1. orthorhombic Ca2HfO4 (Pmc21), (010) surface plane: r2SCAN (remark: perhaps lowered by a distortion) γ_surf 1.08 J m⁻²
2. orthorhombic In3GaO6 (Pna21), (010) surface plane: r2SCAN γ_surf 1.38 J m⁻²
3. AgMgGaTe3 (Cm), (010) surface: r²SCAN+rVV10 γ_surf 0.38 J m⁻²
4. tetragonal SrLaAlTiO6 (P4bm), (001) surface plane: r2SCAN (remark: may be polar) γ_surf 1.60 J m⁻²
5. orthorhombic Sc2Ta3Ge4 (Pnma), (010) surface plane: r2SCAN γ_surf 1.66 J m⁻²
6. tetragonal Sr2CaGa2S5F2 (I-4m2), (001) surface plane: r²SCAN+rVV10 γ_surf 0.22 J m⁻²
7. L12 Cu3Ag, (221) surface plane: r2SCAN γ_surf 1.43 J m⁻²
8. CsLaIr4Si4 (P4/mmm), (001) surface: r2SCAN γ_surf 0.35 J m⁻²
9. cubic strontium dinitrate (Sr(NO3)2) (Pa-3), (100) surface plane: r2SCAN γ_surf 0.28 J m⁻²
10. orthorhombic KCuTiS3 (Cmcm), (130) surface plane: r2SCAN γ_surf 0.35 J m⁻²
11. tetragonal LiBaTeF (P4/nmm), (112) surface plane: r2SCAN γ_surf 0.51 J m⁻²
12. cubic Ti16Ru15Ag (Fm-3m), (111) surface plane: r2SCAN γ_surf 2.74 J m⁻²